Calculated properties

PET-MAD-S 1.6 (machine-learned potential) gives MoTa₃ (#10) a formation energy per atom of -0.07 eV/atom.

PBEsol gives GePd₆Si₂ (#189) (+3% biaxial strain parallel to (0001)) an average volume per atom of 14.2 Å³ per atom.